Computed values

With HSE06-D3(BJ)//r²SCAN+rVV10, we obtain for the ligand transfer Cl* + H(Me2amd) → Me2amd* + HCl (Me2amd = N,N'-dimethylacetamidinate), which hands Me2amd to a top Hf atom (originally bonded to 4 O and 3 Cl) on chlorinated monoclinic HfO2(-111), with 9.2 Cl per nm² (1.31 nm² cell) (remark: not checked against measurements; a far lower form of the product probably exists; a surface atom is also pulled from its site; includes a rearrangement after desorption; includes the strain of a crowded layer; the product has a lower form) a desorption energy of the gaseous product of -0.16 eV. Calculations on oxygen vacancy with incorporated sulfur near the interface between amorphous SiO2 and the amorphous InGaZnO4 beneath it (distance from interface 1 into the amorphous SiO2: 5.6 Å) with r2SCAN (remark: one site in one model; a lower state of another sort isn't counted; not checked against measurements) yield a binding energy (positive if bound) relative to a free S atom (Fermi level at mid-gap of amorphous InGaZnO4) of 2.05 eV and a binding energy (positive if bound) relative to a free S atom (Fermi level at the CBM of amorphous InGaZnO4) of 2.81 eV. Calculations on the point defect Ag(Ti) in antiferrodistortive TiSrO3 (charge -2, spin 1/2, about Ci symmetry, nucleus: Ti with 6 O at 1.80 to 2.02 Å, 3.89 Å from the atom with the most spin, mean of 2 alike) with PBEsol on HSE06 geometries (remark: some of the distortion may be the host's own) yield a net spin on the atom (in its Voronoi cell) of 0.014 electrons. Calculations on an O atom (neighbours Zn at 1.88 Å (which has 3 O), In at 2.01 Å (4 O), In at 2.08 Å (6 O); 2.96 Å from the defect) at an O vacancy holding one H (charge +1; as H on metal; the missing O was bonded to 1 In, 1 Ga and 1 Zn; nearest metals Ga at 1.9 Å, Zn at 2.2 Å, Zn at 2.7 Å, In at 3.0 Å and Ga at 3.7 Å) in non-crystalline In–Ga–Zn oxide with [In]:[Ga]:[Zn] = 2:1:2 with LAK on r²SCAN geometries (remark: such values missed their lab check; a learned potential made the glass) yield a quadrupole coupling C_Q of ¹⁷O of 4.67 MHz and a field-gradient asymmetry η of 0.12. With r²SCAN ΔSCF, we obtain for S(P)–H(i) in cubic InP (space group F-43m) (charge 0, atom: S with 4 In at 2.58 to 3.20 Å, part of the defect) (remark: such values missed their lab check, which had only other elements; one k-point can split like atoms by about 0.3 eV) a core-level S 2p binding-energy shift (relative to S on P's site at charge +1) of -0.58 eV, an initial-state part of the S 2p shift (relative to S on P's site at charge +1) of -0.60 eV and a final-state (screening) part of the S 2p shift (relative to S on P's site at charge +1) of 0.02 eV. Calculations on the aqueous cleavage of the Si-H bond of Si-H on the dimer of a nine-atom cage cut from Si(100) and capped with H (a cluster model of silicon) by HF with H3O⁺ (3 extra explicit H2O, [preassociated etchant] = 1 M, direct route, no adduct) with LC-ωPBE-D3(BJ)/SMD//B3LYP-D4 (remark: this method missed its lab check) yield a Gibbs energy of the reactant complex relative to the separated reactants (25 °C) of 25.9 kJ/mol and a Gibbs energy of the transition state relative to the separated reactants (Si-F forms, Si-H breaks and H transfer, 25 °C) of 145.4 kJ/mol. Calculations on a short-circuited W(110)/HfO2(001)/W(110) capacitor with a polar Pca2_1 film (8 cation planes thick, bcc W strained to fit the film, abrupt single-domain model, polarization counted from cubic fluorite, with 1/2 O removed and 1/2 N added for each outermost cation at its top interface, polarized away from the top interface, at the interface that the polarization points toward) with r²SCAN+rVV10 (remark: not checked against measurements) yield an areal density of contacts from the film's O to the electrode's W of 8.9 per nm², a shortest length of contacts from the film's O to the electrode's W of 2.02 Å, a mean length of contacts from the film's O to the electrode's W of 2.11 Å, an areal density of contacts from the film's Hf to the electrode's W of 30.6 per nm², a shortest length of contacts from the film's Hf to the electrode's W of 2.82 Å and a mean length of contacts from the film's Hf to the electrode's W of 3.27 Å. Calculations on the etch step (*Ge)2(*GeBr)GeBr + H2O(g) → (*Ge)2(*GeBr)Ge(OH) + HBr(g) (H2O replacing Br) on Ge(100)-(2×1), with one Br on each dimer atom (1.28 nm² cell) with HSE06-D3(BJ)//r²SCAN+rVV10 (remark: its k-points omit Γ, so the gap may be too wide) yield a lowest unoccupied level of the slab (after the step, with any gaseous product gone, relative to vacuum) of -4.64 eV. With PBEsol, we obtain for perovskite CaTiO3 with 4 Ba for Ca and 4 Hf for Ti in 8 formula units (one quasi-random cell, stress-free, space group P1, pseudocubic axes a ≤ b ≤ c) (remark: not checked against measurements) a lattice constant a of 3.969 Å, a lattice constant b of 3.993 Å, a lattice constant c of 4.053 Å and a volume per formula unit of 64.24 Å³. With RPBE//r²SCAN+rVV10, we obtain for the reaction O-H* + O-SnI3* → (O)2SnI2* + HI (later ligand exchange; following O-H* + SnI4 → O-SnI3* + HI; the grafted Sn is bonded to one O of the surface) on amorphous SiO2 surface with 4.1 OH groups per square nanometer (lateral cell size 1.45 nm²) (remark: r2SCAN+rVV10 missed its lab check on barriers; one patch of a glass that a learned potential made) an activation barrier of 1.56 eV and a reverse barrier (from the adsorbed products) of 0.27 eV. With RPBE, we obtain for a single Si atom adsorbed on Os(0001) (remark: the same calculation in r2SCAN+rVV10 missed its lab check on barriers) a hopping diffusion barrier in the easiest direction of 0.375 eV. With rev-vdW-DF2, we obtain for the reaction IrCp(CO)2* → Ir(cyclo[CCHCHCHCH])(CO)2* + H* on Ir(111) precovered with 5.6 NH per nm² (lateral cell area: 1.61 nm²) (remark: this method missed its lab check on clean surfaces' barriers; the layer rearranges into a lower form than its reference; the layer has a lower arrangement that the search missed; counts from the reactant's rearranged layer; the top may be too high, as its layer is in a higher form than the reactant's; the search may have missed a lower arrangement of the layer) an activation barrier from the adsorbed reactant of 1.38 eV. With PBE0-D3(BJ)//ωB97X-D3(BJ), we obtain for Sb(N(CH3)2)3 + NH2 → Sb(CH3NCH2)(N(CH3)2)2 + NH3 (gas-phase abstraction) (remark: the same calculation in ωB97M-V missed its lab check on activation energies) an activation enthalpy at 298 K (from separated reactants, doublet path) of -6.4 kJ/mol. Calculations on gaseous SOF (name: fluorooxosulfur) with binary-encounter-Bethe (BEB) theory on G0W0 levels//ωB97X-D3(BJ) (remark: not checked against measurements) yield an electron energy at the peak of the ionization cross section of 96 eV. With HISS, we obtain for the point defect Sc(Ce) in fluorite CeO2 (overall spin moment 2 μB when the defect charge is +1, 1 μB when it is 0) (remark: the same atoms are lower as another defect; such values missed their lab check) an emission width at 0 K (electron capture at charge +1) of 0.55 eV. With r²SCAN+rVV10, we obtain for an unsupported (001) nanosheet comprising 6 cationic layers of m-HfO2 (P21/c) (2×1, bare, 1 Ti for Hf per cell (53 Å²), dopants in the middle layers of the film) (remark: not checked against measurements) a mean change on doping in the bond vectors of cation layer 1 (counted from the surface, mean of both faces) of 0.01 Å, a mean change on doping in the bond vectors of cation layer 2 (counted from the surface, mean of both faces) of 0.03 Å and a mean change on doping in the bond vectors of cation layer 3 (counted from the surface, mean of both faces) of 0.07 Å. Calculations on a C atom (in C3H9Si; bonded to 3 H and Si; one of 3 alike) of the adsorbed product of the step O-H* + SiMe3(NMe2) → O-SiMe3* + HNMe2 on (OH + H)/AlN(10-10) (one Al-OH bond per top Al, one N-H bond per top N) (areal coverage of 1.08 per square nanometer) with r²SCAN ΔSCF on r²SCAN+rVV10 geometries (remark: not checked against measurements; the surface is metastable, as it has a lower form; the product may have lower forms) yield an initial-state part of the C 1s shift (relative to C bonded to 3 H and Si in gaseous SiMe3(NMe2)) of 0.04 eV. Calculations on V_Ga near the interface of Al2O3 on Ga-terminated GaAs(001) (interface 1 (Al2O3 on the upper cation-terminated (001) face of GaAs), 3.2 Å into GaAs, bonded to 4 As) with HSE06 (remark: one site in one model; a metastable level; includes a wider rearrangement of the stack; the defect moves or rebonds away from this site; not converged with the cell's size; this method missed its lab check) yield a transition level above valence band of GaAs (+3/+2) of 0.32 eV, a transition level below conduction band of GaAs (+3/+2) of 0.93 eV, a transition level above valence band of amorphous Al2O3 (+3/+2) of 3.07 eV, a transition level below conduction band of amorphous Al2O3 (+3/+2) of 2.37 eV, a transition level above valence band of GaAs (+2/+1) of 0.14 eV and a transition level below conduction band of GaAs (+2/+1) of 1.11 eV. Calculations on the gas-phase ligand-exchange reaction HfHI3 + SiH4 → HfH2I2 + SiH3I with ωB97M-V//ωB97X-D3(BJ) (remark: not checked against measurements; the saddle lies below the separated products) yield an activation enthalpy at 298 K (from separated reactants, singlet path) of 88.3 kJ/mol. Calculations on the band of the antisymmetric Al-C stretch of CH3 bonded to Al (one mode per cell) at the reacting site after the step Si-H* + AlMe3 → Si-AlMe2* + CH4 on Si(100)-(2×1), with one H on each dimer atom (1.2 nm² cell) with r²SCAN+rVV10 (remark: the product may have lower forms) yield a mean length of the stretching bonds of 1.951 Å, a Cartesian force constant between the bond's two atoms (along the bond) of 12.2 eV/Å² and a share of the named motion in the band of 80 %. Calculations on an O atom (bonded to 1 Ga and 2 Zn; 3.05 Å from the defect) at an O vacancy (charge +2; the missing O was bonded to 1 Ga and 3 Zn; nearest metals Ga at 2.2 Å, Zn at 2.7 Å, Zn at 2.8 Å, Zn at 2.8 Å and Zn at 3.1 Å) in Ga-Zn-O in the amorphous phase (Ga:Zn at. ratio 1:1) with HSE06 on r²SCAN geometries (remark: such values missed their lab check; a learned potential made the glass; includes a lasting rearrangement of the glass) yield a quadrupole coupling C_Q of ¹⁷O of 6.64 MHz. Calculations on the point defect Re(C) in diamond (C) (defect conc. 1E20/cm3, q = +1, 2 unpaired e⁻, excl. free-carrier scattering) with PBEsol (partly with r²SCAN force constants) + T-matrix and Boltzmann transport (remark: the same calculation in r2SCAN missed its lab check on dopants that give free carriers; leaves out scattering by the defect's spin or reorientation; from a small supercell, whose images affect the defect strongly) yield a mean phonon-defect scattering rate from the mass change alone (4 THz) of 31 ns⁻¹, a mean phonon-defect scattering rate from the mass change alone (6 THz) of 1500 ns⁻¹, a mean phonon-defect scattering rate from the mass change alone (8 THz) of 210 ns⁻¹, a mean phonon-defect scattering rate from the mass change alone (12 THz) of 71 ns⁻¹, a mean phonon-defect scattering rate from the mass change alone (16 THz) of 54 ns⁻¹ and a mean phonon-defect scattering rate from the mass change alone (24 THz) of 80 ns⁻¹. Calculations on solid Cu(C8H23Si3)(C11H20N2) (C8H23Si3 has SMILES CC[Si-]([Si](C)(C)C)[Si](C)(C)C, C11H20N2 has SMILES CC(C)(C)n1[c-][n+](C(C)(C)C)cc1) (molecular solid, P-1, 2 f.u. per primitive cell) with r²SCAN-D4//rev-vdW-DF2 (remark: the same calculation in rev-vdW-DF2 missed its lab check on differences between like compounds) yield a static sublimation energy (no vibrations) of 134.0 kJ/mol, a sublimation enthalpy at 298 K of 130.0 kJ/mol and a D4 dispersion part of the static sublimation energy of 91.8 kJ/mol. With LAK on r²SCAN+rVV10 geometries, we obtain for HfS2 (P-3m1) with P on 2.08% of the S sites (6.2×10²⁰ cm⁻³) (bulk layered compound, periodic impurities in the neutral charge state, lattice vectors from r2SCAN+rVV10 before doping, SOC off) (remark: not checked against measurements; the valence band edge is ill-defined) a shift on doping of the lowest level into which the valence band edge splits (minority spin) of -0.237 eV, a spectral weight of the lowest level into which the valence band edge splits (minority spin) of 18 %, a shift on doping of the second-lowest level into which the valence band edge splits (minority spin) of -0.033 eV, a spectral weight of the second-lowest level into which the valence band edge splits (minority spin) of 54 %, a shift on doping of the third-lowest level into which the valence band edge splits (minority spin) of 0.698 eV and a spectral weight of the third-lowest level into which the valence band edge splits (minority spin) of 21 %. Calculations on an In atom (bonded to 5 O; to 6 O without the defect; 2.84 Å from the defect) at an O vacancy (charge +2; the missing O was bonded to 3 In; nearest metals In at 2.3 Å, In at 2.4 Å, In at 2.8 Å, In at 3.6 Å and In at 3.6 Å) in non-crystalline In–Ga–Zn oxide with [In]:[Ga]:[Zn] = 4:1:1 with r2SCAN (remark: not checked against measurements; a learned potential made the glass; includes a lasting rearrangement of the glass; without the cell's charged background, about 0.2 eV higher per unit of positive charge; with the core hole its sign may differ) yield an initial-state In 1s binding-energy shift (relative to its element's mean in the defect-free film) of 0.33 eV and an initial-state In 1s binding-energy shift (relative to the same atom without the defect) of 0.51 eV. Calculations on the gas-phase protolysis CuI + (CH3)2NNH2 → Cu(CH3N(CH3)NH) + HI with collision-limit rate theory on PBE0-D3(BJ)//ωB97X-D3(BJ) (remark: the same calculation in ωB97M-V missed its lab check on rates; no saddle was found, and the real rate may be far lower; the pair may be trapped as a complex) yield a log10 of an upper bound on the rate constant in cm³ molecule⁻¹ s⁻¹ (100 °C, high-pressure limit) of -31.4, a log10 of an upper bound on the rate constant in cm³ molecule⁻¹ s⁻¹ (200 °C, high-pressure limit) of -26.9, a log10 of an upper bound on the rate constant in cm³ molecule⁻¹ s⁻¹ (300 °C, high-pressure limit) of -23.9 and a log10 of an upper bound on the rate constant in cm³ molecule⁻¹ s⁻¹ (400 °C, high-pressure limit) of -21.8. Calculations on Hf(CH3)(ads) + H(ads) → Hf(ads) + CH4(ads) on Si-terminated HfSi(210) (axes b < c < a) with rev-vdW-DF2 (remark: this method puts whole depositions too far uphill) yield a reaction energy (each species adsorbed separately) of 0.49 eV. Calculations on the surface reaction SiH4_ads → SiH3_ads + H_ads on Mo(321) with 10.8 × 10¹⁴ cm⁻² of preadsorbed F (lateral cell area: 1.11 nm²) with harmonic transition-state theory on optB88-vdW//rev-vdW-DF2 (remark: the same calculation in rev-vdW-DF2 missed its lab check on clean surfaces' barriers; the layer rearranges into a higher form than its reference, and a lower one may exist; an adsorbed state may be short-lived; it may split as it lands; the saddle has no imaginary mode on a rigid slab) yield a log10 of the forward rate constant in s⁻¹ (200 °C) of 11.3, a log10 of the forward rate constant in s⁻¹ (300 °C) of 11.6 and a log10 of the forward rate constant in s⁻¹ (400 °C) of 11.8. Calculations on the surface reaction RuOF4_ads → RuOF3_ads + F_ads on Ru(0001) with 23.6 × 10¹⁴ cm⁻² of preadsorbed B (lateral cell area: 1.02 nm²) with r²SCAN+rVV10//rev-vdW-DF2 (remark: the same calculation in rev-vdW-DF2 missed its lab check on clean surfaces' barriers; the layer has a lower arrangement that the search missed; the search may have missed a lower arrangement of the layer) yield an energy of the transition state relative to the gas-phase reactant of -5.02 eV. With HSE06, we obtain for Mg(Ga)–Ga(i) in β-Ga2O3 (space group C2/m) (charge +1, spin 1/2, on the Ga site with 6 O at a mean 2.00 Å, about C1 symmetry, nucleus: O with 3 Ga at 1.85 to 1.97 Å, 2.94 Å from the atom with the most spin) (remark: this charge is never the stable one) a net p spin on the atom (in its PAW sphere) of 0.059 electrons. With ωB97M-V/SMD//B3LYP-D4, we obtain for Hf-O bond breaking in the cluster Hf(OH)3-OAl(OH)2(H2O), modelling doped or mixed HfO2, by HF together with H3O⁺ in aqueous solution (3 more waters included explicitly, 1 mol dm⁻³ etchant with its components already associated, metal first takes up the new ligand) (remark: this method missed its lab check; the metal has fewer neighbors than in many solids, so may react far more easily than its film; the metal may hold too few waters; ωB97M-V's barriers on metals are below measured ones; forms with a further bridge, which can be much lower, were left out) a Gibbs energy barrier at 25 °C (largest rise from the reactants or any minimum reached first) of 46.1 kJ/mol and a log10 of the Eyring rate per bond in s⁻¹ (25 °C, 1 mol/L of preassociated etchant) of 4.7. Calculations on the reaction Ru(C6H6)(chd)* → Ru(chd)* + C6H6* on Al-terminated RuAl(100) precovered with 1.2 chd per nm² (1.61 nm² cell, chd: 1,3-cyclohexadiene) with rev-vdW-DF2 (remark: this method missed its lab check on clean surfaces' barriers; DFT didn't follow the whole path; the clean surface's value is doubtful; it binds differently on the clean surface) yield an energy of the transition state less that on the clean surface, both relative to the gas of -0.34 eV.